Calculated properties

ZnCd3STe3 [R3m]; PBEsol; enthalpy of formation -0.41 eV/atom
Cd2OS [P3m1], neutral cadmium-site vacancy (next to 3 O and 1 S), relative to the pure elements, supercell of 36 atoms; LDA (remark: doubtful: it includes the strain energy of another functional's geometry); formation energy 3.50 eV
MgZr6Al [P4/mmm], indium substitutional on magnesium, 1 out of 4; r2SCAN+rVV10; average DOS within approximately ±0.4 eV of the Fermi level 0.845 states/eV per atom
Sc3Rh2, (0001) film, about 11 Å thick; PBEsol; a 4.463 Å; average nearest-neighbour interatomic distance 2.682 Å; vertical height h between the lowest and highest atoms 9.078 Å
TiAg, (101) thin film, thickness ≈ 14 Å; r2SCAN; electron work function 4.12 eV
TaSi3C4 [P3m1], molybdenum substitutional on silicon (site 2 of 3), 1 out of 12; r2SCAN; average DOS within approximately ±0.4 eV of the Fermi level 0.277 states/eV per atom
TiTa2NbMo4 [R-3m], (11-20) surface, 11.3 Å film; LDA; electron work function 4.47 eV
Zr4MoIn3 [P4/mmm], neutral Mo interstitial, 32-atom cell; PBEsol; average DOS within approximately ±0.4 eV of the Fermi level 0.609 states/eV per atom
InAlAs2 [Amm2], Pb substituting for In (8-fold site), 1 in 12; r2SCAN+SOC (remark: doubtful: it includes the strain energy of another functional's geometry); substitutional energy 0.23 eV
ZrVSb, (100) thin film, ≈8-Å-thick layer, indices in the ordered crystal's lattice basis; HSE06; average DOS within approximately ±0.2 eV of the Fermi level 0.432 states/eV per atom
ZrMnGa5 [P4/mmm], neutral gallium-site vacancy (12-fold site), relative to the pure elements, supercell of 28 atoms; MACE-MPA-0 (machine-learned potential); formation energy 0.90 eV
Li4ZnN2 [R-3m]; LDA; hole effective mass (harmonic mean over directions) 1.187 m₀
Mg2Co3CuO6 [Pm]; PBEsol (remark: not the ground state); V/N 9.2 A^3/atom
(11-20)-oriented RbCrSe2 surface [P-3m1], film thickness 7.6 Å; r2SCAN; surface energy σ 0.46 J/m2
Hf4Ti2Al3C3 [C2/c]; r2SCAN; a 9.601 Å; cell parameter along the b axis 5.546 Å; unit-cell edge length c 14.42 Å; lattice angle β of the conventional cell 102.8 degrees
CoPt5 [P4/mmm]; r2SCAN; net magnetization 0.60 μB per atom
In4P3As [P-4m2], neutral arsenic-site vacancy, relative to the pure elements, supercell of 32 atoms; r2SCAN; formation energy 2.98 eV
Ba4PdSeI2 [P2/m]; SOGGA; average DOS within approximately ±0.4 eV of the Fermi level 0.723 states/eV per atom
(10-11)-oriented BaCa2Mg2Sn2 surface [R-3m], film thickness 8.7 Å; r2SCAN; average DOS within approximately ±0.2 eV of the Fermi level 0.627 states/eV per atom
Ga4AlAs5 [I-4m2], germanium substitutional on arsenic (site 1 of 3), 1 out of 15; HSE06; theoretical maximum bandgap in the neighbourhood of the Fermi energy 1.392 eV; theoretical E_LUMO − E_HOMO 0.000 eV [measured: Al0.2Ga0.8As (alloy, F-43m): band gap 1.76 eV (film, low temperature, -400 mV bias, photocurrent onset)]
Cd8Zn2S2Te5Se3 [C2]; PET-MAD-S 1.6 (machine-learned potential); Voigt–Reuss–Hill shear modulus 16.40 GPa; Hill Young's modulus EH 43.95 GPa; largest normal-mode wavenumber at the simulation cell's Brillouin-zone center 258.4 1/cm; Cd4ZnSTe4–Cd4ZnSSe4 mixing energy (Imm2 endmembers as reference) 5.398 meV atom⁻¹; ν_VRH 0.340; polycrystalline longitudinal elastic wave velocity vl 3.513 km s⁻¹
NiTe [R3m], Se substituting for Te, 1 in 15; r2SCAN; a 10.43 Å; unit-cell edge length c 3.603 Å; mean distance between the dopant and its 5 nearest neighbours 2.485 Å; change in average atomic volume -1.117 %
InGaNSb [Pmn21], (100) surface, 5.7 Å film; HSE06; ionization energy 5.37 eV
(110)-oriented YPdAuIn surface [F-43m], film thickness 9.6 Å; r2SCAN; electron work function 3.60 eV